Simulation summary

Formula, Space group, Case, experiment, Functional, Remark, Result
Ca1 Ir1 La1 Sn1, Pnma, -, -, r2SCAN, -, density 7.18 g/cm³; energy above competing phases 215 meV/atom; cohesive energy 4.71 eV/atom; states at Fermi level 0.62 per eV per atom
Sc2 Te3, C2/m, -, -, r²SCAN+rVV10, -, theoretical band gap 0.37 eV
Bi6 C14 Cs2 Pb1, P1, -, -, r²SCAN+rVV10, -, elongation of the equilibrium shape 1.1; flatness of the equilibrium shape 5.89; share of the equilibrium shape on its main form of face 75 %; mean surface energy of the equilibrium shape 0.41 J/m²; formation energy of a 5 nm particle 0.090 eV per atom; sphericity of the equilibrium shape 0.55
Ca15AgO16, C2/m, -, -, r²SCAN0, -, theoretical band gap 2.63 eV
Ag1 C4 N3, Ima2, -, -, r²SCAN+rVV10, -, magnetic moment 0.00 μB per atom
Co4GeB, Pnma, no spin, -, r2SCAN, -, volume 9.9 Å³ per atom
cubic Zr2C, -, spin-paired calculation, -, r2SCAN, -, shear modulus 72.3 GPa; Young's modulus 184 GPa
LiB32N32, P-3m1, -, -, r²SCAN+rVV10, -, shear modulus 101 GPa; Young's modulus 246 GPa
Li1 Ta1 Te2(0001), P63/mmc, -, -, r²SCAN+rVV10, may be polar, surface energy 0.93 J/m²
Bi1 Rh1 Sb1, P21/c, -, -, r²SCAN+rVV10, -, magnetic moment 0.00 μB per atom
C5 Hf2 N10 Sr1, Pmmm, -, -, r2SCAN, -, density 3.89 g/cm³; energy above competing phases 67 meV/atom; cohesive energy 6.24 eV/atom
Mg3In2AlP3Se2S, Pmc21, -, -, r²SCAN+rVV10, -, magnetic moment 0.00 μB per atom
C1 S2, Cmce, -, density = 1.554 g/cm³, r²SCAN+rVV10, -, density 1.67 g/cm³; energy above competing phases 303 meV/atom; cohesive energy 4.30 eV/atom
Ca1 Ni1 Sb2, I-42d, -, -, HSE06+D3, -, density 6.50 g/cm³; energy above competing phases 252 meV/atom
Cl1 F1 Nb2 O11 Ta3, Pmmn, -, -, r²SCAN+D4, -, theoretical band gap 0.00 eV
KSrCaNF2, P21/m, -, -, r2SCAN, -, volume 17.6 Å³ per atom